Computed values

| Formula | Case | Theory | Remark | Result |
|---|---|---|---|---|
| amorphous InGaZnO4 generated with a cooling rate of 3 K/ps | In atom (bonded to 6 O; 3.61 Å from the defect) at an O vacancy holding one H (charge +1; as H on metal; the missing O was bonded to 2 In and 1 Ga; nearest metals Ga at 1.9 Å, In at 2.0 Å, In at 2.4 Å, Ga at 3.3 Å and Zn at 3.4 Å) | r2SCAN | such values missed their lab check, which had only other elements; a learned potential made the glass | ¹¹⁵In quadrupole coupling C_Q (eQV_zz/h) 212 MHz; quadrupole asymmetry parameter η 0.46 |
| amorphous mixed oxide of indium, gallium and zinc in the atomic proportions 10:1:1 | In atom (bonded to 5 O; 3.82 Å from the defect) at an O vacancy (charge +2; the missing O was bonded to 3 In; nearest metals In at 1.9 Å, In at 2.2 Å, In at 2.6 Å, In at 3.5 Å and In at 3.7 Å) | LAK on r2SCAN geometries | such values missed their lab check, which had only other elements; a learned potential made the glass; the structure isn't a minimum in HSE06; includes a lasting rearrangement of the glass | ¹¹⁵In quadrupole coupling C_Q (eQV_zz/h) -216 MHz |
| In2O3 (amorphous) | In atom (bonded to 5 O; 2.78 Å from the defect) at interstitial H (charge +1; as a hydroxyl; nearest metals In at 2.5 Å, In at 2.6 Å, In at 2.7 Å, In at 2.8 Å and In at 3.0 Å) | HSE06 on r2SCAN geometries | such values missed their lab check, which had only other elements; a learned potential made the glass; the sign means little, as η is near 1 | ¹¹⁵In quadrupole coupling C_Q (eQV_zz/h) -204 MHz |
| amorphous indium zinc oxide with an atomic In:Zn ratio of 5:1 | In atom (bonded to 6 O at 2.05 to 2.59 Å), pristine structure from quench run 1 | r2SCAN | such values missed their lab check, which had only other elements; a learned potential made the glass | ¹¹⁵In quadrupole coupling C_Q (eQV_zz/h) 251 MHz; quadrupole asymmetry parameter η 0.68 |
| amorphous indium gallium oxide with an atomic In:Ga ratio of 3:1 | In atom (bonded to 4 O; to 5 O without the defect; 3.57 Å from the defect) at an O vacancy holding one H (charge -1; as H on metal; the missing O was bonded to 3 In and 1 Ga; nearest metals In at 2.0 Å, Ga at 2.1 Å, In at 2.5 Å, In at 3.3 Å and In at 3.6 Å) | LAK on r2SCAN geometries | such values missed their lab check, which had only other elements; a learned potential made the glass; it may ionize in a larger cell; metals trap two of the electrons, and in HSE06 such forms are almost never as stable as charge +1; includes a lasting rearrangement of the glass | ¹¹⁵In quadrupole coupling C_Q (eQV_zz/h) -278 MHz |
| amorphous mixed oxide of indium, gallium and zinc in the atomic proportions 4:2:3 | In atom (bonded to 5 O; 3.35 Å from the defect) at an O vacancy (charge +2; the missing O was bonded to 1 In, 1 Ga and 1 Zn; nearest metals Zn at 2.2 Å, In at 2.2 Å, Ga at 2.3 Å, Zn at 3.3 Å and In at 3.4 Å) | LAK on r2SCAN geometries | such values missed their lab check, which had only other elements; a learned potential made the glass | ¹¹⁵In quadrupole coupling C_Q (eQV_zz/h) 155 MHz |
| amorphous indium zinc oxide with an atomic In:Zn ratio of 1:1 | In atom (bonded to 5 O at 2.03 to 2.21 Å), pristine structure from quench run 3 | HSE06 on r2SCAN geometries | such values missed their lab check, which had only other elements; a learned potential made the glass | ¹¹⁵In quadrupole coupling C_Q (eQV_zz/h) -123 MHz |